First-principles data

Within r²SCAN+rVV10, HBr adsorbed on GaAs(100)-(2×2), ending in As dimers with one H each (molecular adsorbate, areal density 0.78 nm⁻²) is found to have a nearest nonbonded approach of adsorbate H to surface As of 2.28 Å and a maximum change in Br–H bond length upon adsorption of 0.049 Å.
Within r²SCAN+rVV10//rev-vdW-DF2, the reaction C2H2* → CHC* + H* on Si-terminated HfSi(210) (axes b < c < a) (remark: not checked against measurements) is found to have a surface reaction energy ΔE, each adsorbate in its own cell of 0.55 eV.
Within r²SCAN-D4/SMD//B3LYP-D4, Si-Si bond oxidation by peracetic acid in water (Si cluster model Si(OH)<sub>3</sub>-Si(SiH<sub>3</sub>)<sub>3</sub>) (microsolvated by 3 additional H2O, c(etchant) = 1 mol/L, oxidation in multiple steps) (remark: this method missed its lab check) is found to have a reactant-complex free energy at 25 °C, referenced to the free reactants of 11.3 kJ/mol, a G<sub>rel</sub> of the Si–O bond-forming, H-transfer transition state TS1 (25 °C, zero at separated reactants) of 57.6 kJ/mol, a ΔG for forming the first intermediate, an adduct, from the separate reactants at 25 °C of 43.1 kJ/mol, a second-intermediate free energy referenced to the free reactants (adduct, 25 °C) of 37.7 kJ/mol, a free-energy level of the third transition state relative to the separated reactants, Si-O bond making with Si-Si and O-O scission and H transfer, 25 °C of 27.6 kJ/mol and a product-complex free energy at 25 °C, referenced to the free reactants of -490.1 kJ/mol.
Within r²SCAN on HSE06 geometries, S on O's site next to Sn on Hf's site in monoclinic HfO2 (P21/c) (charge +1, spin 1/2, on the O site with 3 Hf at a mean 2.08 Å, about C1 symmetry, nucleus: O with 3 Hf at 2.08 to 2.14 Å, 2.97 Å from the atom with the most spin) (remark: this charge is never the stable one; in a test radical the isotropic part was over 25% off the all-electron value) is found to have a ¹⁷O isotropic hyperfine coupling constant of -8.48 MHz and a ¹⁷O anisotropic HFCC A<sub>aniso</sub> (A∥ = A<sub>iso</sub> + 2A_aniso) of -5.03 MHz.